Simulation summary

monoclinic ZrO2 (P21/c), La on Zr's site, charge +2, spin 3/2, about C1 symmetry, nucleus: Zr with 7 O at 2.01 to 2.35 Å, 7.51 Å from the atom with the most spin by PBEsol on HSE06 geometries (remark: a lower, rearranged state exists; the isotropic part lacks core polarization) → Zr-91 spin-dipolar hyperfine constant A$_{dip}$ (A∥ = A$_{iso}$ + 2A_dip) -0.54 MHz
bare monoclinic HfO2(001), Ru atom (bonded to 4 O, and to O of the surface) of intact adsorbed RuO4, coverage 0.95 per nm² by HSE06 ΔSCF on r2SCAN+rVV10 geometries (remark: not checked against measurements; the surface is metastable, as it has a lower form; a bond of the surface opens; less sure, as electrons probably drifted into a level that the hole pulls down; less sure for a transition metal in a compound) → ruthenium 3d5/2 core-electron binding energy shift (ΔCEBE) from Ru bonded to 4 O in gaseous RuO$_4$ -4.14 eV
VN (vanadium nitride) (No. 187), solute Pt atoms, rich limits from the elemental reference phases or the onset of spontaneous vacancy formation, neglecting secondary compound phases by optB86b-vdW on r2SCAN geometries (remark: the same calculation in r2SCAN missed its lab check; may not be converged with the cell's size; this route is in doubt) → activation energy for N-vacancy-mediated diffusion at equilibrium under V-rich conditions, referenced to the most stable site 4.60 eV, equilibrium E$_a$ for N-vacancy-assisted diffusion from the ground-state site, N-rich 12.80 eV
reaction Si$_2$Cl$_6$* → 2 SiCl$_3$* on Si-terminated NiSi$_2$(111) precovered with 7.8 Cl per nm², surface cell area 1.15 nm² by harmonic transition-state theory on rev-vdW-DF2 (remark: this method missed its lab check on clean surfaces' barriers; only an estimate, as no saddle converged; may be too fast, as any rise to the separated fragments isn't counted) → 200 °C forward rate constant, log10(k/s⁻¹) -17.4, 300 °C forward rate constant, log10(k/s⁻¹) -11.9, 400 °C forward rate constant, log10(k/s⁻¹) -8.0, log10(s$_r$) at 300 °C, with s$_r$ the reactive sticking coefficient without blocking by the layer -26.4
amorphous In-Ga-Zn-O (In:Ga:Zn = 1:3:6), O atom (bonded to 2 In and 2 Zn; 2.55 Å from the defect) at interstitial H (charge +1; as a hydroxyl; nearest metals Zn at 2.3 Å, Zn at 2.4 Å, Zn at 2.5 Å, Zn at 2.6 Å and In at 2.8 Å) by r²SCAN (remark: not checked against measurements; a learned potential made the glass; includes a lasting rearrangement of the glass; without the cell's charged background, about 0.2 eV higher per unit of positive charge; with the core hole its sign may differ) → ΔE$_B$(O 1s, initial state) with respect to the pristine-film O average -0.32 eV, initial-state O 1s core-level binding energy shift relative to the same atom in the defect-free structure 0.21 eV
crystalline germanium (Fd-3m) with 3.4×10²⁰ cm⁻³ of zinc impurities occupying 0.781% of the lattice sites, neutral dopants arranged periodically, fixed undoped r2SCAN cell, without spin-orbit interaction, E$_c$ evaluated at L by LAK on r2SCAN geometries (remark: not checked against measurements) → E$_F$ depth below E$_V$ (undoped host in the RBA, same hole density p) 0.322 eV, Fermi-level DOS of the undoped crystal in the rigid-band approximation (RBA) at the same hole density p 3.5e+21 per eV per cm³
C_i defect near the interface of nitrided SiO$_2$ on the (11$\bar{2}$0) face of 4H-SiC, 2.3 Å into the 4H-SiC from interface 2, bonded to 1 C + 1 N + 1 Si at charge +2, bonded to 4 Si at charge -1 by HSE (remark: one site in one model; the defect moves or rebonds away from this site) → net spin polarization N↑ − N↓ in charge state +1 1 μB, distance from the C atom to its nearest bonded neighbor, Si, in the +1 charge state 1.848 angstrom, IAO atomic charge of C for the defect in charge state +1 -1.09 e, peak single-atom spin from Hirshfeld population analysis, on N, in the +1 charge state 0.47 μB
2H-WSe$_2$ (monolayer, free-standing), defect: OH$_2$_Se by HSE (remark: the same atoms are lower as another defect; not checked against measurements) → formation energy when neutral (from O2 gas, H2 gas and solid Se) 0.42 eV
H$_2$O$_2$* dissociation to OOH* + H* on CH$_2$CHCH$_2$/Ir(111) with 2.9 CH$_2$CHCH$_2$ species/nm², surface cell area 1.03 nm² by optB88-vdW//rev-vdW-DF2 (remark: not checked against measurements; an adsorbed state may be short-lived) → surface reaction energy ΔE, each adsorbate in its own cell -0.16 eV
gaseous SO2Br2, name: dibromodioxosulfur by binary-encounter-Bethe (BEB) theory on G0W0 levels//ωB97X-D3(BJ) (remark: this method missed its lab check) → peak electron-impact total ionization cross section (TICS) 13.2 Å²
isolated graphene monolayer, one impact of a neutral 15 eV Ar atom, normal incidence, impact parameters 1.10 Å and 1.11 Å to two topmost C atoms, T = 0 K, at maximum force on the projectile by r²SCAN (remark: not checked against measurements; one trajectory, not a mean) → potential energy referenced to the undisturbed surface and a distant projectile 9.28 eV
amorphous In-Ga-Zn oxide (In:Ga:Zn = 3:2:1), O atom (bonded to 2 In and 1 Ga; 3.03 Å from the defect) at an O vacancy (charge 0; the missing O was bonded to 1 Ga and 3 Zn; nearest metals Zn at 1.6 Å, Ga at 1.7 Å, Zn at 2.3 Å, Zn at 2.5 Å and In at 3.2 Å) by r²SCAN (remark: not checked against measurements; a learned potential made the glass; with the core hole its sign may differ) → ΔE$_B$(O 1s, initial state) with respect to the pristine-film O average -0.41 eV, initial-state O 1s core-level binding energy shift relative to the same atom in the defect-free structure -0.24 eV
InGaZnO$_4$ (IGZO) (No. 10), Ga vacancy next to W incorporated on the In sublattice, cation-ordered model, 6-fold O-coordinated In site, mean neighbour distance 2.19 Å, spin moment 1 μB at charge +1 and 0 μB at charge 0, higher-energy local minimum at charge +1 by HSE (remark: the same atoms are lower as another defect; such values missed their lab check) → reorganisation energy λ for q = +1, starting at the q = 0 equilibrium geometry 0.79 eV, Huang–Rhys factor S for relaxation in charge state +1 from the geometry of charge state 0 29, effective phonon energy ħΩ in charge state +1, along the +1/0 configuration coordinate 21 meV, reorganisation energy λ for q = 0, starting at the q = +1 equilibrium geometry 1.16 eV, Huang–Rhys factor S for relaxation in charge state 0 from the geometry of charge state +1 37, effective phonon energy ħΩ in charge state 0, along the +1/0 configuration coordinate 27 meV
the aqueous cleavage of the Al-N bond of AlCl2(H2O)-NH2 (a cluster model of AlN) by acid hydrolysis with H3O⁺, 3 further explicit waters, etchant at 1 mol/L, hydrolysis by ωB97M-V/SMD//B3LYP-D4 (remark: this method missed its lab check; the metal has fewer neighbors than in many solids, so may react far more easily than its film; the metal may hold too few waters; ωB97M-V's barriers on metals are below measured ones) → largest free energy barrier at 25 °C measured from the reactants or any preceding minimum 59.7 kJ mol⁻¹, log10 of the pseudo-first-order Eyring rate constant per bond in s⁻¹ at 25 °C and 1 mol/L etchant 2.3
the reaction SiH3Cl* → SiH2Cl* + H* on Si-terminated C54-TiSi2(111) precovered with 10.3 CH3 per nm², 1.36 nm² cell by RPBE//rev-vdW-DF2 (remark: the surface itself rearranges; the layer rearranges into a lower form than its reference; the layer has a lower arrangement that the search missed; counts from the reactant's rearranged layer; the top may be too high, as its layer is in a higher form than the reactant's; may include a further rebuilding of the surface; the barrier may be too low, as DFT didn't follow the whole path; the reactant is unbound in this method, so this means little) → activation energy (E$_a$) relative to the adsorbed reactant state 3.03 eV
layered hexagonal (held flat) AlN with Nd on 4.17% of the cation sites, stress-free, one quasi-random Al46Nd2N48 cell by HSE06 on r2SCAN+rVV10 geometries (remark: this method missed its lab check; 4f levels left out) → calculated electronic band gap (counting any defect levels) 4.27 eV
Si(100)-(2×1), with one F on each dimer atom, etch step (*Si)2(*SiF)SnF + F2(g) → (*Si)(*SiF)SnF2 + *SiF (F2 breaking the Sn-Si back bond; Sn in place of the reacting Si atom), 1.18 nm² cell by r2SCAN+rVV10 → shift in the out-of-plane dipole per cell relative to the pre-step surface (positive toward vacuum, after reaction and loss of any volatile product) -0.14 e Å
rutile tin dioxide, Mo incorporated on the Sn sublattice, charge 0, spin 1, about C2h symmetry, nucleus: Sn with 6 O at 2.06 to 2.09 Å, 3.72 Å from the atom with the most spin, mean of 4 alike by PBEsol on HSE06 geometries (remark: not a gapped ground state in this method; the isotropic part lacks core polarization) → ¹¹⁹Sn isotropic hyperfine parameter -241 MHz, axial component b of the tin-119 hyperfine tensor (A∥ = A$_{iso}$ + 2b) -2.55 MHz
atomic N/Ag(111), clean surface, at an adsorbate coverage of 0.87 per square nanometre by vdW-DF2 (remark: the same calculation in r2SCAN+rVV10 missed its lab check) → adsorption energy E$_{ads}$ (negative = exothermic) -2.03 eV, adsorption energy using one-half the total energy of free N$_2$ as the zero 3.09 eV
an intermediate of the gas-phase reaction Ru(C2H5)Cp(CO)2 + C6H5OH → Ru(OC6H5)Cp(CO)2 + C2H6, singlet, whose only reacting bonds are the old Ru-C and the new H-C, off the path; second reactant: a molecular model of a phenolic hydroxyl; surface modeled: an oxidised carbon mask, or a resist by PBE0-D3(BJ)//ωB97X-D3(BJ) (remark: not checked against measurements) → enthalpy minus the summed enthalpies of the isolated reactants, all at 298 K 153.8 kJ mol⁻¹
Si$_3$N$_4$ (silicon nitride) (No. 159), α-Si$_3$N$_4$-type structure, sheared in the [11$\bar{2}$0] direction on (0001) planes, other five stress components relaxed by r²SCAN (remark: the indices depend on the axes' setting, which may be turned 180° about c from the usual one) → bond distance r_Si–N (bond with the largest elongation, shear strain 36.8%) 2.290 angstrom, bond distance r_Si–N (bond with the largest elongation, shear strain 38.5%) 2.626 angstrom
V$_2$AlC (vanadium aluminum carbide) (No. 194), N at an interstitial site, N absorbed from N$_2$ gas into its preferred site, coordinated to 3 Al and 2 V by r²SCAN (remark: not checked against measurements) → energy of solution ΔE$_{sol}$ (ZPE not included) -0.79 eV, heat of solution with zero-point correction -0.75 eV
Mo (molybdenum) (No. 229), defect pair of copper and off-center fluorine, each replacing one molybdenum atom,, supercell, N$_{sites}$ = 108 by r²SCAN → Cu–F distance in the lowest-energy configuration found 2.58 angstrom
Y substituting for Mo adjacent to V_Se in free-standing monolayer 2H-MoSe$_2$ by r2SCAN+rVV10 (remark: a lower bound, as the guest's own compounds aren't counted; not checked against measurements) → formation energy of the neutral defect (Mo-rich, Y from hcp Y) 1.21 eV, formation energy of the neutral defect (Se-rich, Y from hcp Y) 0.18 eV